DFT results

A Li atom occupying a Mg lattice site in Cu2MgSiS4 (I-42m) (at the chemical potential limit most favorable to the defect) was studied in r²SCAN with HSE06 band edges, where its defect formation energy ΔHD,q (q = 0, EF = EV) equals 0.84 eV and its defect formation energy ΔHD,q (q = -1, EF = EV) equals 1.06 eV. Within r²SCAN+rVV10 with HSE06 band edges, the H interstitial in monoclinic InSe (at the chemical potential limit most favorable to the defect) is found to have a defect formation energy ΔHD,q (q = +1, EF = EV) of 1.02 eV and a defect formation energy ΔHD,q (q = -1, EF = EV) of 2.92 eV.